Simulation summary

We ran r2SCAN on H at the fcc Cu Σ13(320)[001] STGB (interstitial, 4.34 solute atoms per nm²) and found that its shortest hydrogen-copper distance is 1.80 Å, its Bader charge of the H solute is -0.29 e and its additional expansion perpendicular to the boundary plane vs. the clean boundary is 0.07 Å.